Crystal	System	Method	Remark	Log10 of the rate constant in cm³ molecule⁻¹ s⁻¹ (100 °C, high-pressure limit)	Log10 of the rate constant in cm³ molecule⁻¹ s⁻¹ (200 °C, high-pressure limit)	Log10 of the rate constant in cm³ molecule⁻¹ s⁻¹ (300 °C, high-pressure limit)	Log10 of the rate constant in cm³ molecule⁻¹ s⁻¹ (400 °C, high-pressure limit)
the gas-phase abstraction Si(CH3)4 + Cl → Si(CH2)(CH3)3 + HCl	-	transition-state theory with Eckart tunneling on PBE0-D3(BJ)//ωB97X-D3(BJ)	-	-9.4	-9.3	-9.3	-9.3
bimolecular gas-phase exchange SiH3OCH3 + BH3 → SiH4 + BH2OCH3	-	transition-state theory with Eckart tunneling on CCSD(T)//ωB97X-D3(BJ)	not checked against measurements; overstated, as the saddle lies below the reactants	-14.3	-14.2	-14.1	-14.0
vapor-phase reaction of Si(CH3)4 with SiH3N(CH3)2 to form Si(CH3)3(N(CH3)2) and SiH3CH3	-	transition-state theory with Eckart tunneling on ωB97M-V//ωB97X-D3(BJ)	not checked against measurements	-45.9	-39.7	-35.6	-32.7
the gas-phase abstraction Rh(EtCp)(chd) + Br → Rh(cyclo[C(CHCH3)CHCHCHCH])(chd) + HBr	chd: 1,3-cyclohexadiene	transition-state theory with Eckart tunneling on r2SCAN-D4//ωB97X-D3(BJ)	not checked against measurements; overstated, as the saddle lies below the reactants	-9.6	-9.5	-9.5	-9.4
gas-phase ligand exchange Cu(acac)2 + SiH(CH3)3 → CuH(acac) + Si(CH3)3(OC(CH3)(CHC(CH3)(O)))	acac: acetylacetonate	transition-state theory with Eckart tunneling on PBE0-D3(BJ)//ωB97X-D3(BJ)	not checked against measurements	-28.4	-25.7	-23.8	-22.5
gas-phase ligand exchange Ti(N(CH3)2)2Cl2 + Al(CH3)3 → Ti(N(CH3)2)2(CH3)Cl + Al(CH3)2Cl	-	transition-state theory with Eckart tunneling on PW6B95-D3(BJ)//ωB97X-D3(BJ)	not checked against measurements; overstated, as the saddle lies below the reactants	-13.1	-13.7	-14.1	-14.3
the gas-phase protolysis Ga(CH3O)2(CH3) + CH3OH → Ga(CH3O)3 + CH4	-	transition-state theory with Eckart tunneling on ωB97M-V//ωB97X-D3(BJ)	this method missed its lab check on rates	-23.7	-21.9	-20.7	-19.7
the gas-phase abstraction ScCp2Cl + SiCl3 → ScCp2 + SiCl4	-	transition-state theory with Eckart tunneling on ωB97M-V//ωB97X-D3(BJ)	not checked against measurements; in ωB97M-V at 300 °C it's limited by the products' separation, so only an upper bound; overstated, as the saddle lies below the reactants	-12.9	-12.5	-12.4	-12.6